First-principles data

| Formula | Symmetry | System | Functional | Remark | Result | observed |
|---|---|---|---|---|---|---|
| tetragonal Ba1 Ge1 Mg1 Te4 | I-4, no. 82 | - | DD-r2SCANH with spin-orbit coupling | - | computed band gap 1.14 eV | - |
| orthorhombic Fe1 Ni1 Si1 | Pnma, no. 62 | no spin | DFT-r2SCAN | - | volume 10.5 Å³/atom | - |
| monoclinic ordered In0.5Ga0.5O | P21/m, no. 11 | - | DFT-r2SCAN | - | density 6.45 g/cm³; energy above competing phases 35 meV/atom; cohesive energy 4.39 eV/atom; states at Fermi level 0.09 per eV per atom | - |
| orthorhombic Ag1 Al1 V2 | Pmma, no. 51 | - | DFT-r2SCAN | - | magnetic moment 0.00 μB/atom | - |
| Pt2SnVSe6 | Pm | - | r2SCAN+rVV10 | - | formation energy -0.57 eV/atom | - |
| tetragonal aluminum phosphate (AlPO4) | P42/mmc, no. 131 | - | DFT-r2SCAN | - | formation energy -2.54 eV/atom | AlPO4 (phase not stated): formation enthalpy = -1733.8 kJ/mol (single crystal, 298 K) |
| monoclinic Ca1 O4 Rb1 V1 | P21/m, no. 11 | - | DFT-r2SCAN | - | density 3.26 g/cm³; energy above competing phases 12 meV/atom; cohesive energy 5.49 eV/atom | - |
| pyrochlore cadmium osmate | - | transition: Néel | HSE06 fit to orders | - | mean-field Néel temperature by the fit to orders in HSE06 292 K; Curie-Weiss temperature by the fit to orders in HSE06 -863 K | - |
| cubic Ni2 O1 | Pn-3m, no. 224 | - | r2SCAN+U | - | density 6.25 g/cm³ | - |
| cubic barium oxide (BaO) | F-43m, no. 216 | - | DFT-r2SCAN | - | volume 26.0 Å³/atom | - |
| rhombohedral aluminum selenide (Al2Se3) | R3m, no. 160 | - | r2SCAN+rVV10 | - | magnetic moment 0.00 μB/atom | - |
| monoclinic C1 N3 Os1 Re1 | P21, no. 4 | - | DFT-HSE06 | - | computed band gap 0.00 eV | - |
| orthorhombic Ge2 Pd1 | Pnnm, no. 58 | - | r2SCAN+DMFT at 600 K with a fixed double counting, paramagnetic | - | paramagnet's gap by DMFT 0.0 eV; mass enhancement by DMFT 1.01; electronic heat capacity coefficient γ by DMFT, per formula unit 2.5 mJ/(mol K²); largest instantaneous local moment along one axis by DMFT 0.79 μB; paramagnet's largest lasting local moment along one axis by DMFT 0.01 μB | - |
| BaCa2O3 | C2/m | - | DFT-r2SCAN | - | volume 16.0 Å³/atom | - |
| Sn5C | Pm | - | DFT-r2SCAN | - | formation energy 0.07 eV/atom | - |
| Cr2NbO6 | P2/c | - | r2SCAN+U | the magnetic order is undecided | magnetic moment 0.22 μB/atom | - |
| monoclinic Al4 Mn3 Si2 | C2, no. 5 | u: 6.5, double counting: fixed, bands: r2scan, kelvin: 600 | r2SCAN+DMFT at 600 K with U = 6.5 eV and a fixed double counting, paramagnetic | - | paramagnet's gap by DMFT 0.0 eV; paramagnet's largest lasting local moment along one axis by DMFT 0.74 μB; largest instantaneous local moment along one axis by DMFT 1.99 μB | - |
| monoclinic Ca1 Po4 Sr1 Th1 | P2/m, no. 10 | - | DFT-r2SCAN | - | computed least direct gap 1.63 eV | - |
| monoclinic Cu1 Na4 O3 | Cm, no. 8 | - | r2SCAN+U | - | shear modulus 30 GPa; Young's modulus 77 GPa | - |
| orthorhombic Cr1 N2 W1 | Amm2, no. 38 | - | DFT-r2SCAN | - | density 10.77 g/cm³; cohesive energy 5.88 eV/atom | - |
| CsRb2TlAt4 | P4/mmm | (210) surface | r2SCAN+rVV10 | perhaps lowered by a distortion | surface energy 0.25 J/m2 | - |
| tetragonal Si1 Ta7 | P4/mbm, no. 127 | - | DFT-r2SCAN | - | density 15.37 g/cm³; energy above competing phases 112 meV/atom; cohesive energy 7.68 eV/atom; states at Fermi level 0.90 per eV per atom | - |
| tetragonal Nb5 Se4 | I4/m, no. 87 | - | r2SCAN+rVV10 | - | volume 18.7 Å³/atom | - |
| hexagonal Cr1 Si1 Zr1 | P-62m, no. 189 | - | DFT-r2SCAN | - | largest atomic moment 2.30 μB; magnetisation 0.45 T; size of the spin polarisation at Fermi level 15 %; lead of parallel spins over the best other order 53 meV per magnetic atom | - |
| K2Na4PI3 | P-3m1 | - | DFT-r2SCAN | - | bulk modulus 14 GPa | - |
| hexagonal Fe1 Mn3 Ti2 | P63/mmc, no. 194 | - | DFT-r2SCAN | - | largest atomic moment 2.21 μB; magnetisation 0.00 T; size of the spin polarisation at Fermi level 0.00 % | - |
| Bi3ZrIr4O14 | R-3m | - | DFT-r2SCAN | - | density 10.62 g/cm³; cohesive energy 5.07 eV/atom; states at Fermi level 0.364 per eV per atom | - |
| cubic B1 Cs1 Pb1 Se3 | P213, no. 198 | - | r2SCAN+rVV10 | - | volume 31.2 Å³/atom | - |
| tetragonal Hf1 In1 S5 Sc1 | I41/amd, no. 141 | - | r2SCAN+rVV10 | - | volume 23.1 Å³/atom | - |
| orthorhombic Fe1 O4 Ru1 | Cmmm, no. 65 | - | DFT-HSE06 | - | computed least direct gap 1.00 eV | - |
| cubic Bi2 Mn3 O9 | I23, no. 197 | - | r2SCAN+U | - | magnetic moment 0.64 μB/atom | - |
| orthorhombic cobalt monosilicide (CoSi) | Pnma, no. 62 | - | DFT-r2SCAN | - | volume 11.5 Å³/atom | - |